| Formula | Symmetry | System | Method | Remark | Result |
|---|---|---|---|---|---|
| Ru(0001) with O adatoms occupying one in four hcp hollows in a (2×2) array | - | reaction TiCl4 → TiCl3* + Cl* (dissociative adsorption), 1.01 nm² cell | transition-state theory on rev-vdW-DF2//r²SCAN+rVV10 | r2SCAN+rVV10 missed its lab check on barriers; the saddle may be that of another motion | log k (base 10, s⁻¹) referenced to the adsorbed state, T = 100 °C 8.6; log k (base 10, s⁻¹) referenced to the adsorbed state, T = 200 °C 9.4; log k (base 10, s⁻¹) referenced to the adsorbed state, T = 300 °C 10.0; log k (base 10, s⁻¹) referenced to the adsorbed state, T = 400 °C 10.3 |
| Si2W | I4/mmm | dissolved Sn, rich limits set by the pure elements or spontaneous vacancies, ignoring other compounds | RPBE on r²SCAN geometries | the same calculation in r2SCAN missed its lab check; may not be converged with the cell's size; this route is in doubt | activation energy for Si-vacancy-mediated diffusion at equilibrium under W-rich conditions, referenced to the most stable site 1.68 eV; Q (V_Si mechanism, equilibrium, Si-rich, from the most stable site) 2.14 eV |
| m-HfO2(-111) surface with mixed hydroxylation, 2.3 bridging and 2.3 terminal OH per nm² | - | reaction O-H* + Ta(NtBu)(NEt2)3 → O-Ta(NtBu)(NEt2)2* + HNEt2 (first ligand exchange), 1.31 nm² cell | r²SCAN+rVV10 | - | zero-point correction to E_a from the adsorbed state -0.08 eV; ZPE correction to the transition state energy, referenced to the separated reactants -0.08 eV; zero-point vibrational energy (ZPVE) correction to the adsorption energy of the reactant before it reacts 0.01 eV; change in the reaction energy on including ZPE, for separated reactants going to separated products 0.00 eV |
| gas-phase reaction SiH3OCH(CH3)2 → CH3CHCH2 + SiH3OH | - | - | ωB97M(2)//PBE0-D3(BJ) | the same calculation in ωB97M-V missed its lab check on main-group barriers | enthalpy barrier at 298 K for one step 251.0 kJ mol⁻¹ |